Computed values

Q: What does r²SCAN give for a vacancy of W in amorphous W64B20N16 (mean over sites) (remark: not checked against measurements; a learned potential made the glass; sites were chosen for an easy hop of the host's atom)?
A: The E_form with bulk W as the reference is 1.84 eV.

Task: estimate the optB88-vdW//rev-vdW-DF2 result for Rh(PF3)/Rh(211) (remark: the same calculation in rev-vdW-DF2 missed its lab check; some starts fell apart, so it may be short-lived).
Answer: energy of formation from Rh(s), HF(g), PH3(g) and H2(g) -2.96 eV

Task: estimate the rev-vdW-DF2 result for Me-amd adsorbed on Al/Rh-terminated RhAl(110) (Me-amd: N,N'-dimethylacetamidinate) (remark: this method missed its lab check).
Answer: formation energy E_f with respect to gaseous CH4, NH3 and H2 3.16 eV

Q: What does optB88-vdW//rev-vdW-DF2 give for CH3N(CH2)CH3 adsorbed on Al-terminated Al3Ti(110) (remark: the same calculation in rev-vdW-DF2 missed its lab check)?
A: The formation energy E_f with respect to gaseous CH4, NH3 and H2 is 1.93 eV.

Task: estimate the HISS result for Cl on O's site in amorphous InGaZnO4 of low density (5.24 g/cm³) (at an O site originally bonded to Ga at 1.82 Å, In at 2.15 Å, In at 2.19 Å, Fermi level at the conduction band minimum, against ½Cl2 and ½O2) (remark: a learned potential made the glass; not checked against measurements; one site in one model).
Answer: formation energy of the defect in the +1 charge state 1.82 eV

Task: estimate the r²SCAN result for Cl on O's site in amorphous In-Ga oxide (In:Ga = 1:2) (at an O site originally bonded to Ga at 1.82 Å, In at 2.10 Å, In at 2.21 Å, Fermi level at the conduction band minimum, against ½Cl2 and ½O2) (remark: a learned potential made the glass; not checked against measurements; one site in one model).
Answer: formation energy of the defect in the +1 charge state 1.17 eV

Task: estimate the optB88-vdW//rev-vdW-DF2 result for Co(cyclo[C(CHCH3)CHCHCHCH]) adsorbed on Si-terminated CoSi2(111) (remark: the same calculation in rev-vdW-DF2 missed its lab check).
Answer: E_form (ref. Co(s), CH4(g), H2(g)) 5.55 eV

Task: estimate the RPBE//rev-vdW-DF2 result for cyclic CH(SiCl)CHCHCHCH adsorbed on Si-terminated TaSi2(10-12) (remark: the same calculation in rev-vdW-DF2 missed its lab check).
Answer: formation energy (gas-phase reference states: HCl, SiH4, CH4, H2) 5.88 eV